Formula & Space group & Method & Electron effective mass m* [m_e] \\
\hline
Se2O & C2 & DFT-LDA & 0.50 \\